We ran DFT (r2SCAN) on Pd8Sb [I4/mmm] and found that its mean atomic volume is 15 Å^3/atom.